Computed values

harmonic transition-state theory on rev-vdW-DF2 run on reaction MoH2Cp2* + O* → MoH2(Cp)* + cyclo[CH(O)CHCHCHCH]* on Mo(321) (remark: this method missed its lab check on barriers; only an estimate, as no saddle converged) finished: log10 of the forward rate constant in s⁻¹ at 200 °C, per site at unit coverages = -11.5, log10 of the forward rate constant in s⁻¹ at 300 °C, per site at unit coverages = -7.3, log10 of the forward rate constant in s⁻¹ at 400 °C, per site at unit coverages = -4.3, log10 of the backward rate constant in site⁻¹ s⁻¹ at 300 °C and unit coverages = -4.5
harmonic transition-state theory on rev-vdW-DF2 run on reaction Sc(CH3NC(CH3)NCH2)(Me-amd)2* → Sc(Me-amd)2* + CH3NC(CH3)NCH2* on Sc/Si-terminated ScSi(010) (axes c < a < b), Me-amd: N,N'-dimethylacetamidinate (remark: this method missed its lab check on barriers; the program warned about an electronic state) finished: log10(kf/s⁻¹) at 200 °C = 4.2, log10(kf/s⁻¹) at 300 °C = 5.5, log10(kf/s⁻¹) at 400 °C = 6.4, log10 of the backward rate constant in site⁻¹ s⁻¹ at 300 °C and unit coverages = 1.8
harmonic transition-state theory on optB88-vdW//rev-vdW-DF2 run on reaction CH3NCH2O* + O* → CH3NCHO* + OH* on the Cu(111) surface (remark: the same calculation in rev-vdW-DF2 missed its lab check on barriers) finished: log10 of the forward rate constant in s⁻¹ at 200 °C, per site at unit coverages = 6.6, log10 of the forward rate constant in s⁻¹ at 300 °C, per site at unit coverages = 7.8, log10 of the forward rate constant in s⁻¹ at 400 °C, per site at unit coverages = 8.7, log10 of the backward rate constant in site⁻¹ s⁻¹ at 300 °C and unit coverages = -5.2
harmonic transition-state theory on RPBE//rev-vdW-DF2 run on the reaction O2* → 2 O* on Rh(111) precovered with 1.9 (EtCp) per nm², 1.57 nm² cell finished: log10(kf/s⁻¹) at 200 °C = 12.2, log10(kf/s⁻¹) at 300 °C = 12.3, log10(kf/s⁻¹) at 400 °C = 12.4, log10 of the backward rate constant in site⁻¹ s⁻¹ at 300 °C and unit coverages = -11.2